DFT results

Y2TiMnGa2B (Cm) was studied in DFT-r2SCAN, where its volumetric mass density equals 5.350 g/cm3, its average distance from each atom to its closest neighbor equals 2.367 angstrom, its lattice constant a equals 11.50 angstrom, its unit-cell edge length b equals 3.881 angstrom, its c-axis length equals 7.330 angstrom and its conventional unit-cell parameter β equals 125.2 degrees.